AuHfN (No. 139) by optB88-vdW => N(E) within ~0.2 eV of E_F 0.242 states/eV per atom
RhV7(100) surface (No. 139), slab thickness = 8.4 Å by r2SCAN+SOC => N(E) within ~0.2 eV of E_F 1.032 states/eV per atom
Ru3V(10-10) surface (No. 194), slab thickness = 4.7 Å by r2SCAN+SOC => N(E) within ~0.2 eV of E_F 1.396 states/eV per atom
AgTiZr (No. 107) by r2SCAN+SOC => N(E) within ~0.2 eV of E_F 0.594 states/eV per atom, mean magnitude of the group velocity on the Fermi surface 3.614 10⁵ m/s
Pt8Al (I4/mmm) by DFT (r2SCAN) => N(E) within ~0.2 eV of E_F 0.855 states/eV per atom
Ga2Au2Sb (No. 194) by PBEsol+D3(BJ) => N(E) within ~0.2 eV of E_F 0.333 states/eV per atom
AgAuSb(110) surface (No. 216), slab thickness = 9.1 Å by MGGAC (remark: doubtful) => N(E) within ~0.2 eV of E_F 0.381 states/eV per atom
MoW, (100)-oriented slab, thickness ~8 Å, Ta replacing the outermost Mo atoms by DFT (LDA) => N(E) within ~0.2 eV of E_F 0.932 states/eV per atom
AlIr2NbCa (No. 119) by DFT (r2SCAN) => N(E) within ~0.2 eV of E_F 0.767 states/eV per atom
AlTiZrSc(100) surface (No. 129), slab thickness = 4.2 Å by DFT (r2SCAN) => N(E) within ~0.2 eV of E_F 1.389 states/eV per atom
GaAuZr(001) surface (No. 62), slab thickness = 11.8 Å by N12 => N(E) within ~0.2 eV of E_F 0.877 states/eV per atom
In2Sb2Se3Te3 (P1), sheet, 1 layer by TM => N(E) within ~0.2 eV of E_F 0.331 states/eV per atom